First-principles data

At the r2SCAN + spin-orbit coupling level, NaCd₂Zn₂As₃ (#166) shows a valence spin splitting of 0.00 meV, a valence spin splitting coefficient α of 0.00 eV Å, a conduction spin splitting of 0.00 meV and a conduction spin splitting coefficient α of 0.00 eV Å.
According to r2SCAN meta-GGA, K₃Au₅Pb (#74) has a bulk modulus of 45 GPa.
At the r2SCAN meta-GGA level, SrY₂GeN₄ (#63) shows a nearest neighbours (Ge–N) of 1.82 Å, a nearest neighbours (Y–N) of 2.29 Å and a nearest neighbours (Sr–N) of 2.73 Å.
According to r2SCAN meta-GGA, Ca2Pt2ZnSn3 (Cm) has a permittivity at 633 nm (ε1) of -0.04 and a permittivity at 633 nm (ε2) of 19.
According to HSE06 hybrid DFT, Ca2Al2Se5 (P-3m1) has a calculated band gap of 1.69 eV.
According to r2SCAN+rVV10, Rb3AsCl6 (P21/c) has a distance to the next valence band of 0.00 eV.
At the r2SCAN meta-GGA level, Mg₂Al₃CrS₈ (#166) shows a mean Bader charge (Mg) of 1.68 e, a mean Bader charge (Al) of 2.37 e, a mean Bader charge (Cr) of 1.44 e and a mean Bader charge (S) of -1.49 e.
According to r2SCAN+rVV10 shifted to the HSE06 gap, BP4S3Br3 (P21/m) has an onset of direct absorption at 1 per μm of 3.64 eV, a calculated onset above band gap of 0.13 eV, an onset of direct absorption at 10 per μm of 4.18 eV, a direct absorption at 589 nm of 0.00 per μm and an efficiency of an ideal solar cell 0.5 μm thick by direct absorption of 0.8 %.
According to r2SCAN+rVV10, Ca₆As₂PBr₃ (#12) has an electron density of states mass of 1.1 m_e, an effective density of conduction states at 300 K of 3.1e+19 per cm³, a distance to the next conduction band of 0.51 eV, a hole mass of 1.9 m_e, a hole density of states mass of 2.8 m_e and an effective density of valence states at 300 K of 1.2e+20 per cm³.
At the r2SCAN meta-GGA level, Y₅NiZn₄ (#123) shows a shear modulus of 35.7 GPa, a Young's modulus of 91.3 GPa, a Poisson ratio of 0.28, a density of 5.80 g/cm³, a hydrostatic bulk modulus of 69.1 GPa and a universal anisotropy index of 0.18.
According to r2SCAN meta-GGA, Tm₅Ir₄Ge₁₀ (#127) has a mean Bader charge (Tm) of 1.67 e, a mean Bader charge (Ir) of -1.38 e and a mean Bader charge (Ge) of -0.28 e.
At the r2SCAN meta-GGA level, La₂Ag₂Al (#12) shows a field gradient Vzz (Al) of 1.29 ×10²¹ V/m², a field gradient's asymmetry (Al) of 0.17, a quadrupole coupling size (Al) of 4.59 MHz and a highest NQR line (Al) of 1.37 MHz.
According to r2SCAN+rVV10, C₁₇H₁₅ClO₂S (#2) has a quadrupole coupling size (Cl) of 69.1 MHz and a highest NQR line (Cl) of 34.6 MHz.
According to r2SCAN meta-GGA, SrMgInAl₂ (#44) has a quadrupole coupling size (Mg) of 5.20 MHz, a highest NQR line (Mg) of 1.51 MHz, a field gradient Vzz (In) of -3.95 ×10²¹ V/m², a field gradient's asymmetry (In) of 0.83, a quadrupole coupling size (In) of 73.7 MHz and a highest NQR line (In) of 11.6 MHz.
According to r2SCAN+U+rVV10, Mn₂Sb₃O₅I₃ (#2) has a mean Bader charge (Mn) of 1.48 e, a mean Bader charge (Sb) of 1.82 e, a mean Bader charge (O) of -1.33 e and a mean Bader charge (I) of -0.59 e.
At the r2SCAN+rVV10 level, C₁₇H₁₃NO₄ (#4) shows a mean Bader basin volume (C) of 10.2 Å³, a mean Bader basin volume (H) of 5.6 Å³, a mean Bader basin volume (O) of 17.0 Å³ and a mean Bader basin volume (N) of 13.0 Å³.
According to r2SCAN meta-GGA, Zr₁₃Ru₂ (#2) has a states at the Fermi level per eV per atom of its element (Zr 4d) of 0.96 and a states at the Fermi level per eV per atom of its element (Ru 4d) of 0.40.
At the r2SCAN+U level, Tl2WF6 (P21/c) shows a magnetisation of 0.14 T.
At the r2SCAN + spin-orbit coupling level, calcium hexafluorozirconate (CaZrF₆) (#67) shows a valence spin splitting of 0.00 meV, a valence spin splitting coefficient α of 0.00 eV Å, a conduction spin splitting of 0.00 meV and a conduction spin splitting coefficient α of 0.00 eV Å.
At the r2SCAN meta-GGA level, gehlenite C2AS shows a field gradient Vzz (Ca) of -3.74 ×10²¹ V/m², a field gradient's asymmetry (Ca) of 0.15, a quadrupole coupling size (Ca) of 3.69 MHz, a highest NQR line (Ca) of 0.790 MHz, a field gradient Vzz (Al) of -2.79 ×10²¹ V/m² and a field gradient's asymmetry (Al) of 0.38.
According to r2SCAN+rVV10, LiBaLaCl₆ (#163) has a formation energy of -2.65 eV/atom.
At the r2SCAN+U level, Cs2UCl4F2 (P-1) shows a distance to the next valence band of its spin of 0.13 eV and a distance to the valence top of the other spin of 1.82 eV.
According to r2SCAN meta-GGA, Hf₆PtIn₂ (#189) has a resistivity times mean free path along worst axis of 56.1 ×10⁻¹⁶ Ω m².
At the r2SCAN meta-GGA level, Zr₄IrZn (#97) shows a states at Fermi level with spin-orbit coupling of 0.92 per eV per atom and a cohesive energy with spin-orbit coupling of 5.48 eV/atom.